crystal  symmetry  system  theory  energy relative to the unstrained cell [meV/atom]  uniaxial stress, positive in tension [GPa]
Y$_{2}$GaVO$_{7}$  #8  -0.75% uniaxial strain along [010]  SevenNet-l3i5 (machine-learned potential)  0.173  -0.500